First-principles data

According to HSE06-D3(BJ)//r2SCAN+rVV10 with a ωB97M-V cluster correction, the etch step (*Ge)GeF3 + HF(g) + HF(g) → *GeH + GeF4(g) + HF(g) (HF breaking the last Ge-Ge back bond, with a second HF as the proton's relay; once the site has reacted with 2 HF) on H-Ge(111) surface with each top Ge atom singly terminated (1.25 nm² surface cell) (remark: not checked against measurements; may include the relief of strain in an etched pit; other bonds change too) has an adsorbed product complex energy with respect to the isolated reactants of 0.80 eV.

At the RPBE//rev-vdW-DF2 level, the reaction PF3* → PF2* + F* on Rh(100) (remark: not checked against measurements) shows a Δ_rE for separately adsorbed species of 0.24 eV.

According to rev-vdW-DF2 on r2SCAN+rVV10 geometries, the reaction Zr-O + NH3 → Zr-NH2 + H-O of one molecule with one Zr-O bond in a-ZrSiO₄ (one site chosen for a low-lying TS, d(Zr–O) = 1.98 Å, ∠Zr–O–Zr = 103°, 6 O on the attacked Zr, 2 Zr on the leaving O) (remark: the same calculation in r2SCAN+rVV10 missed its lab check on reaction energies; a learned potential made the glass; other bonds change too; the search is unsure in glasses with a metal; the attacked bond doesn't fully break) has a net reaction energy E_rxn (reference: molecule in vacuum and empty glass matrix, negative values favorable) of -0.25 eV.

According to RPBE//rev-vdW-DF2, the reaction (MeCp)* → cyclo[C(CH2)CHCHCHCH]* + H* on Si-terminated ZrSi2(021) (axes c < a < b) (remark: not checked against measurements) has a Δ_rE for separately adsorbed species of -0.27 eV.

At the r2SCAN+rVV10 level, the etch step (*O)3SiF + HF(g) + NH3(g) → (*O)2SiF2 + *OH + NH3(g) (HF breaking the Si-O back bond, with NH3 as the proton's relay) on a-SiO₂ with 4.1 OH/nm² (starting geometry around one Si atom: Si-F bond of 1.59 Å, Si-O bonds of 1.60, 1.63 and 1.63 Å, in a cell of 1.45 nm²) (remark: not checked against measurements; one patch of a glass that a learned potential made; one site of one small amorphous model; the reference surface relaxed to a lower form; the surface is metastable, as it has a lower form) shows a net reaction energy including product desorption, relative to the separated reactants of -1.08 eV, a minimum ΔE_rxn over the sites sampled (separated reactants → separated products) of -1.66 eV and a final-state energy before desorption, relative to the separated reactants of -1.84 eV.

According to r2SCAN on r2SCAN+rVV10 geometries, the reaction Al-N + H2S → Al-SH + H-N of one molecule with one Al-N bond in a-AlN (at one 1.81 Å bond picked for a low transition state and for a low product, with the attacked Al bonded to 4 N, and the leaving N to 4 Al at angles of 86°, 109° and 126° to the bond) (remark: the same calculation in r2SCAN+rVV10 missed its lab check on reaction energies; a learned potential made the glass; other bonds change too; the search is unsure in glasses with a metal; the attacked bond doesn't fully break) has a net reaction energy E_rxn (reference: molecule in vacuum and empty glass matrix, negative values favorable) of 0.68 eV.

According to ωB97M-V//r2SCAN+rVV10, the ligand transfer F* + NbCl5 → Cl* + NbFCl4, which hands Cl to a top Hf atom (originally bonded to 5 F and 3 O) on F-terminated m-HfO₂(1̄11) (18.3 F nm⁻²) (1.31 nm² surface cell) (remark: not checked against measurements; the product has a lower form; the starting site has a lower form; the surface is metastable, as it has a lower form) has an energy of the separated products relative to the most strongly bound state found of 1.85 eV.

At the RPBE//rev-vdW-DF2 level, the formation of Mo(NH₃)(PF₃)₄* and PF₃* from Mo(NH₃)(PF₃)₅* on the Mo/N-terminated (001) facet of β-phase Mo₂N (remark: this method puts whole depositions too far uphill) shows a Δ_rE for separately adsorbed species of -0.52 eV.

According to optB88-vdW//rev-vdW-DF2, the reaction Ru(cyclo[CH2CHCHCHCHCH])* → Ru* + cyclo[CH2CHCHCHCHCH]* on Ru/Si-terminated CsCl-type RuSi(110) precovered with 14.4 Si per nm² (0.97 nm² cell) (remark: this method puts whole depositions too far uphill) has a Δ_rE for separately adsorbed species of -0.17 eV.

According to PBE0-D3(BJ) on r2SCAN+rVV10 geometries, the reaction Si-Si + HCl → Si-Cl + H-Si of one molecule with one Si-Si bond in a-Si:H supercell of composition H₁₂Si₁₀₈ (hydrogen atomic fraction 10%) (average of 3 typical bonds) (remark: the same calculation in r2SCAN+rVV10 missed its lab check on reaction energies; a learned potential made the glass; some cells of the glass have a lower form; many such bonds gave no path; at some sites the attacked bond doesn't fully break) has a net reaction energy E_rxn (reference: molecule in vacuum and empty glass matrix, negative values favorable) of 0.20 eV.

According to RPBE//rev-vdW-DF2, the reaction MoH2* → MoH* + H* on Mo/Si-terminated tetragonal MoSi2(110) (remark: this method puts whole depositions too far uphill) has a Δ_rE for separately adsorbed species of 0.80 eV.

At the r2SCAN+rVV10//rev-vdW-DF2 level, the reaction Hf(N(CH3)2)3(NH3)(Cp)* → Hf(N(CH3)2)2(NH3)(Cp)* + N(CH3)2* on Hf/N-terminated HfN(100) (remark: this method puts whole depositions too far uphill) shows a Δ_rE for separately adsorbed species of -0.81 eV.

According to RPBE//rev-vdW-DF2, the reaction Si2H6* → 2 SiH3* on Si-terminated PtSi(011) (axes b < a < c) precovered with 4.4 PF3 per nm² (surface cell area 1.58 nm²) (remark: not checked against measurements; the layer rearranges into a lower form than its reference; an adsorbed state may be short-lived; the search may have missed a lower arrangement of the layer) has a Δ_rE for separately adsorbed species of -0.72 eV.

According to RPBE//rev-vdW-DF2, the reaction Cu(P(CH3)3)(Cp)* → Cu(cyclo[CCHCHCHCH])(P(CH3)3)* + H* on Cu(111) (remark: this method puts whole depositions too far uphill; an adsorbate's ring lies on the surface, and has nearly left its metal) has a Δ_rE for separately adsorbed species of 0.21 eV.

At the RPBE//rev-vdW-DF2 level, the reaction Al(MeCp)I* → AlI* + (MeCp)* on Al-terminated D023-ZrAl3(110) (remark: this method puts whole depositions too far uphill) shows a Δ_rE for separately adsorbed species of 0.04 eV.

According to HSE06-D3(BJ)//r2SCAN+rVV10 with a ωB97M-V cluster correction, the reaction O-H* + O-Ti(NMe2)3* → (O)2Ti(NMe2)2* + HNMe2 (later ligand exchange; following O-H* + Ti(NMe2)4 → O-Ti(NMe2)3* + HNMe2; the grafted Ti is bonded to one O of the surface) on OH- and H-passivated Si(100)-2×1 with one of each per dimer, lined up on opposite sides of the dimer row (1.18 nm² supercell) (remark: not checked against measurements; may be largely strain) has an energy of reaction including desorption of the gaseous product of -0.10 eV, an energy of reaction to the adsorbed products, without desorption of -0.52 eV and a desorption energy of the gaseous byproduct of 0.42 eV.